First-principles data

Calculations on TaNbP2 (space group Imm2) (Imm2 order with 17% unlike pairs) with LAK (remark: doubtful: it includes the strain energy of another functional's geometry) yield a formation energy from the elements of -0.97 eV per atom.